Simulation summary

Mg$_{4}$La$_{5}$Al (P4/mmm), (110) slab, 8.2 Å thick film; BEEF-vdW; density of states within about 0.2 eV of the Fermi level: 1.066 states/eV per atom
MgYPt$_{2}$Si$_{2}$ (P-3m1), (11-20) slab, 10.5 Å thick film; v2-sregTM; density of states within about 0.2 eV of the Fermi level: 0.522 states/eV per atom
RuIrCu, (101) slab, thickness ~10 Å, Ni replacing the outermost Cu atoms; DFT (r2SCAN); density of states within about 0.2 eV of the Fermi level: 1.025 states/eV per atom
Pt$_{4}$Pd$_{5}$Zn (Pmmm), (110) slab, 6.7 Å thick film; hybrid DFT (HSE06); density of states within about 0.2 eV of the Fermi level: 0.809 states/eV per atom